{"formula": "OH-terminated m-HfO₂(1̄11) (terminal OH: 2.3 nm⁻², bridging OH: 2.3 nm⁻²)", "case": "Ge atom (bonded to 4 Cl, and to 2 O of the surface) of intact adsorbed GeCl4, adsorbate coverage of 0.76 per nm²", "xc": "r2SCAN on r2SCAN+rVV10 geometries", "remark": "at best metastable, as a reacted form is lower", "Ge Bader charge (ground state) [e]": 2.12, "Ge Bader charge (core-hole state, incl. hole charge) [e]": 2.15, "adsorbate's uptake of Bader electrons in response to core ionisation (overstates the charge transfer)": 0.33}
{"formula": "an extra Ge atom in amorphous SiBCN with 8% H", "case": "charge +4, mean over cells' lowest sites", "xc": "r2SCAN meta-GGA", "remark": "the glass is a bond-switching model; the guest binds to a flaw of the glass in some cells; charge or spin leaves the guest in some cells", "Bader charge on the Ge atom [e]": 1.33, "total magnetisation [Bohr magnetons]": 0.0}
{"formula": "zinc-blende CdTe", "sg": "F4̄3m, #216", "case": "Ge on the Cd site (GeCd), charge +2, atom: Ge with 4 Te at 2.66 Å, part of the defect", "xc": "r2SCAN meta-GGA", "net Bader charge on Ge in the ground state [e]": 0.50}